the polar Pca2₁ phase of Hf₀.₅Zr₀.₅O₂ with 3.12 cat.% Ba and compensating vacancies on 1.56% of O sites (biaxially strained (+3%) (111) film, single Zr₁₆Hf₁₅BaO₆₃ SQS, coherent polarization reversal by exchange of the polar and nonpolar spacer layers) was studied in r2SCAN meta-GGA (remark: not checked against measurements), where its ferroelectric switching barrier equals 32.6 meV per formula unit, its energy difference between the reversed and initial states at fixed dopant positions equals 10.3 meV per formula unit and its spontaneous polarisation along c, taken as half the switched charge equals 36.9 μC/cm².
Within r²SCAN+rVV10, polar Pca2₁ Hf₀.₅Zr₀.₅O₂ with anion-site N at 3.12% and charge-compensating O vacancies at 1.56% of the O sites (biaxially strained (0%) (111) film, single Hf₁₆Zr₁₆O₆₁N₂ SQS, coherent polarization reversal by exchange of the polar and nonpolar spacer layers) (remark: not checked against measurements) is found to have a ferroelectric switching barrier of 64.1 meV per formula unit, an energy difference between the reversed and initial states at fixed dopant positions of 34.1 meV per formula unit, a spontaneous polarisation along c, taken as half the switched charge of 51.3 μC/cm² and an out-of-plane spontaneous polarization of 29.9 μC/cm².